DFT results

Pt₉Pd₃Nb₄ (Cm, monoclinic) by r2SCAN -> formation energy -0.68 eV atom⁻¹
α-silver metavanadate, (001) surface plane, 10.6 Å thick by r2SCAN -> mean nearest-neighbour (NN) spacing 1.798 angstrom, z_max − z_min of the slab's atomic positions 10.28 angstrom, minimum interatomic distance 1.622 angstrom